{"formula": "Gd3Mg3In2Pb", "sg": "P-62m, No. 189", "xc": "r²SCAN+rVV10", "formation energy [eV per atom]": -0.5}
{"formula": "SrBe2As2", "sg": "I4/mmm, No. 139", "xc": "r²SCAN+rVV10", "shear modulus [GPa]": 35, "Young's modulus [GPa]": 91}
{"formula": "LiSr4B3N6", "sg": "Im-3m", "xc": "an optimally tuned hybrid (PBE-based, with a spin-orbit correction)", "calculated excess of the least direct gap over the band gap, by the optimally tuned hybrid [eV]": 0.99}
{"formula": "Zr54Os17", "sg": "Immm", "case": "(001) surface", "xc": "r²SCAN", "surface energy [J/m²]": 1.9}
{"formula": "ScInTe3", "sg": "Cmc2_1, No. 36", "xc": "r²SCAN+rVV10", "exfoliation energy [meV/Å²]": 16.5}
{"formula": "Li4FeW2SbO12", "sg": "P1, No. 1", "xc": "r²SCAN+U", "formation energy [eV per atom]": -2.1}
{"formula": "La5InSe4", "sg": "I4/m, No. 87", "xc": "r²SCAN+rVV10", "surface energy of the lowest termination of the easiest face [J/m²]": 0.73, "work function of the lowest termination of the easiest face [eV]": 2.88}
{"formula": "ordered Hf0.75Ti0.25O2", "sg": "P-1, No. 2", "case": "(-112) facet", "xc": "r²SCAN", "ionization potential [eV]": 7.1}